Computed values

optB88-vdW on rev-vdW-DF2 geometries gives an ordered monolayer of the phosphonic acid C4H11O3P (R-PO(OH)2 → RPO3H* + ½ H2, R = butyl) on bare Cu(110) surface (packing density 3.72 molecules/nm², 1 per supercell) (remark: not checked against measurements; a thicker slab binds a little more weakly) a ΔE_rxn per molecule (vs uncoated surface + gas, negative if favourable) of -2.44 eV.
r2SCAN+rVV10 gives the band of the S-H stretch of weakly hydrogen-bonded SH bonded to three Zn (one mode per cell) at the reacting site before the step S-H* + HfCl4 → S-HfCl3* + HCl on one-third dissociated H₂S monolayer on zinc-blende ZnS(110) (one molecule per surface Zn, fragments SH and H) (A_cell = 1.2 nm²) a d_avg of the bonds involved in the stretching mode of 1.351 Å, a Cartesian harmonic force constant k coupling the two atoms along their bond of 23.2 eV/Å² and a hydrogen-to-sulfur distance in the hydrogen bond of 2.73 Å.
PBEsol on HSE06 geometries predicts that a hafnium–hafnium defect pair (Hf_La–Hf_La) in hexagonal La₂O₃ in P3̄m1 (charge -1, spin 1/2, about C1 symmetry, nucleus: Hf with 5 O at 2.05 to 2.16 Å, part of the defect, 7.63 Å from the atom with the most spin) (remark: this charge is never the stable one; the cell is far too small for this state; the isotropic part lacks core polarization) has an isotropic hyperfine coupling constant of ¹⁷⁷Hf of 6.65 MHz and a dipolar ¹⁷⁷Hf hyperfine coupling constant T (A∥ = a_iso + 2T) of 0.07 MHz.
HISS + one-dimensional multiphonon theory with HSE06 coupling predicts that interstitial C in monoclinic ZrO2 in P21/c (net spin 1 μB at charge +3 and 0 μB at charge +2, in a metastable form at charge +2) (remark: one charge is never the lowest (negative U); the host also self-traps holes; the repulsion is overstated; such values missed their lab check badly, and real capture can be far faster) has a hole trapping cross-section at room temperature, direct multiphonon mechanism, trap charge +2 before capture of 3.2e-21 cm².
PW6B95-D3(BJ)//ωB97X-D3(BJ) gives the gas-phase reaction WF₆ + HBr → WBrF₅ + HF (remark: the same calculation in ωB97M-V missed its lab check on transition metals' reaction enthalpies) an enthalpy change of the reaction at 298 K of 38.6 kJ mol⁻¹.
DFT (r2SCAN) predicts that W on Hf's site in HfO2 in Pca21 (net spin 0 μB at charge -4 and 1 μB at charge -5) (remark: one charge is never the lowest (negative U); an unsure charge correction; one charge would lose its carrier to a band; such energies were too low in their lab check) has a vertical photoionization energy for electron emission from charge state -5 of 0.85 eV and a vertical emission energy for recombination of a valence band hole with the defect in charge state -5 of 4.09 eV.
DFT (r2SCAN) predicts that a zinc dopant on an yttrium site in C-type Y₂O₃ (Y site with 6 O ligands, mean bond length 2.28 Å, net spin moment 0 μB when the charge is -1 and 1 μB when it is -2) (remark: it has rearranged away from the named sites; one charge is never the lowest (negative U); one vibration describes it poorly; one charge would lose its carrier to a band; from an extrapolated curve; such barriers missed their lab check, and real ones can be far lower) has a classical electron-capture energy barrier from the crossing of the configuration-coordinate curves, initial charge -1 of 0.53 eV and a Marcus barrier for electron capture in charge state -1 of 0.51 eV.
r2SCAN+rVV10//rev-vdW-DF2 gives the reaction Ir(C2H4)2(acac)* → Ir(CH3C(O)CC(CH3)O)(C2H4)2* + H* on Ir(211) precovered with 7.7 NH per nm² (1.82 nm² cell, acac: acetylacetonate) (remark: the same calculation in rev-vdW-DF2 missed its lab check on clean surfaces' barriers; the barrier may be far too high, as the path may not begin at the reactant's lowest pose; it binds differently on the clean surface) a transition-state destabilization relative to the clean surface, both energies referenced to the gas (positive = less stable) of 2.71 eV.